At the PBEsol level, the (110) face of RuW2Ta3 (P4/mmm) (9.0 Å film) shows an E_vac − E_F of 4.76 eV.

At the r²SCAN level, a neutral lanthanum-on-calcium antisite (LaCa) in La2MgCa (P4mm) (32-atom cell) shows an avg. 1NN radial relaxation around the defect (+ outward, − inward) of -0.068 Å and a greatest distance moved by any host atom of 0.360 Å.